Sr2CaRhO6 [P21/c] was studied in DFT-r2SCAN, where its bulk elastic modulus equals 122 GPa.

rhombohedral EuPuF₆ [R3̄m] was studied in r2SCAN+U, where its magnetization equals 0.69 T and its degree of spin polarisation at the Fermi energy equals 100 %.

Zn2InTaN4 [Pmn21] was studied in DFT-r2SCAN, where its effective hole mass parallel to a equals 1.4 m_e, its effective mass of holes in the b direction equals 1.5 m_e and its hole effective mass along c equals 1.8 m_e.

tetragonal TiMoAl₂ [P4/mmm] was studied in DFT-r2SCAN, where its reflection dip wavelength λ_dip equals 460 nm and its dip reflectance equals 48 %.